{"formula": "TbCu4Cd intermetallic", "sg": "F-43m", "case": "(211) surface plane", "xc": "r²SCAN", "surface energy [J/m²]": 1.56}
{"formula": "CaDy2Se4", "sg": "P2/m", "xc": "r2SCAN+rVV10", "formation energy [eV per atom]": -2.21}
{"formula": "silver chromium oxide (AgCrO4)", "sg": "Pnma", "xc": "r2SCAN+U", "net magnetic moment [μB per atom]": 0.00}
{"formula": "thallium hafnium oxide (Tl4Hf3O12)", "sg": "P-1", "xc": "GGA-PBEsol", "density [g/cm³]": 10.28, "energy above competing phases [meV/atom]": 73}
{"formula": "barium lanthanum oxide (BaLa2O4)", "sg": "P63mc", "case": "(11-20) surface plane", "xc": "r2SCAN+rVV10", "surface energy [J/m²]": 1.02}
{"formula": "Ta4CN3", "sg": "P63/mmc", "case": "species: O2", "xc": "r²SCAN", "energy given off on taking up O2 [eV per molecule]": 7.64, "mass that the first step takes up as O2 [%]": 6.2}
{"formula": "Cu2SiSe3", "sg": "Cc", "xc": "HSE", "computed least direct gap [eV]": 1.40}
{"formula": "zirconium antimonide (ZrSb2)", "sg": "P4/nmm", "xc": "r2SCAN+rVV10", "density [g/cm³]": 7.16, "cohesive energy [eV/atom]": 4.33, "states at Fermi level [per eV per atom]": 0.508}
{"formula": "cadmium aluminum telluride (Cd2Al6Te11)", "sg": "P21", "xc": "r2SCAN+rVV10", "shear modulus [GPa]": 17, "Young's modulus [GPa]": 43}
{"formula": "copper magnesium oxide (CuMg4O5)", "sg": "Pnnm", "xc": "r²SCAN", "density [g/cm³]": 4.26, "energy above competing phases [meV/atom]": 37, "cohesive energy [eV/atom]": 4.99}
{"formula": "sodium indium aluminum telluride (Na3In2AlTe6)", "sg": "I-42d", "case": "(110) surface plane", "xc": "r2SCAN+rVV10", "remark": "perhaps lowered by a distortion", "surface energy [J/m²]": 0.38}
{"formula": "TaOsIrZn intermetallic", "sg": "F-43m", "xc": "r²SCAN", "net magnetic moment [μB per atom]": 0.00}
{"formula": "chromium titanium oxide (Cr2Ti2O7)", "sg": "Pc", "xc": "r2SCAN+U", "bulk modulus [GPa]": 209}
{"formula": "magnesium zinc gallium selenide (Mg9Zn2GaSe12)", "sg": "Cm", "case": "(31-2) surface plane", "xc": "r²SCAN", "surface energy [J/m²]": 0.48}
{"formula": "thallium strontium niobium oxide (TlSr2NbO6)", "sg": "P21/c", "xc": "r²SCAN", "density [g/cm³]": 6.74, "energy above competing phases [meV/atom]": 1, "cohesive energy [eV/atom]": 5.50}
{"formula": "CsPb26Se26Br", "sg": "Fm-3m", "case": "(110) surface", "xc": "r²SCAN", "surface energy [J/m²]": 0.29}
{"formula": "hafnium titanium indium carbide (HfTi2In2C2)", "sg": "R-3m", "xc": "r²SCAN", "formation energy [eV per atom]": -0.73}
{"formula": "KBaCeTaO6", "sg": "F-43m", "xc": "r²SCAN", "density [g/cm³]": 6.49, "energy above competing phases [meV/atom]": 15, "cohesive energy [eV/atom]": 6.38}
{"formula": "NiAuGa intermetallic", "sg": "P4mm", "xc": "r2SCAN+rVV10", "formation energy [eV per atom]": -0.20}
{"formula": "magnesium aluminum boride (Mg2AlB5)", "sg": "R-3m", "xc": "r²SCAN", "net magnetic moment [μB per atom]": 0.00}
{"formula": "LaGdBi14Te16Se16", "sg": "P1", "xc": "HSE", "computed band gap [eV]": 0.35}
{"formula": "CdP2H", "sg": "C2/c", "xc": "DD-r2SCANH with spin-orbit coupling", "computed band gap [eV]": 2.09}
{"formula": "cobalt germanide (Co4Ge5)", "sg": "P-4c2", "case": "dilute As impurity", "xc": "r²SCAN", "heat of solution of As [eV]": -0.17, "heat of solution of As at saturation [eV]": 0.14, "change of volume by one atom of As [Å³]": -0.8, "excess of the heat at saturation over that from the element [eV]": 0.31}
{"formula": "Al2SbAs", "sg": "P-4m2", "xc": "r2SCAN+rVV10", "computed least direct gap [eV]": 1.28}